crystal, system, method, remark, segregation energy from a substitutional site in bulk RuAl (negative if bound) (most stable site) [eV]
Si substituting for Ru at the Σ7 (321)[-111] symmetric tilt grain boundary in CsCl-type RuAl, one solute atom per 1.00 nm², DFT-PBEsol, not checked against measurements, -1.16